Calculated properties

We ran DFT-PBE on trigonal copper hafnium nitride CuHfN2 (space group P3m1) (uniaxial [0001] strain of -4.5%) and found that its average transverse strain is 1.149 %.

We ran DFT-PBEsol on rhombohedral TaCuAl10 intermetallic (space group R-3) (uniaxial [0001] strain of -1%) and found that its average transverse strain is 0.353 %.